Computed values

compound	space group	theory	result
SrAgZn<sub>2</sub>	No. 31	DFT-r2SCAN	ħω_p (intraband, unscreened) 4.94 eV; smallest principal value of unscreened ħω_p 2.49 eV; lowest plasmon frequency 9.84 eV; −Re(ε)/Im(ε) at a wavelength of 633 nm 1.0; opaque-surface solar absorptance α<sub>sol</sub> 26 %; luminous transmittance of a 10 nm thick film 37 %
PdCu<sub>6</sub>Zn	No. 187	DFT-r2SCAN	ħω_p (intraband, unscreened) 6.44 eV; smallest principal value of unscreened ħω_p 5.93 eV; −Re(ε)/Im(ε) at a wavelength of 633 nm 0.92; opaque-surface solar absorptance α<sub>sol</sub> 25 %; luminous transmittance of a 10 nm thick film 28 %; width of the hyperbolic frequency range 0.00 eV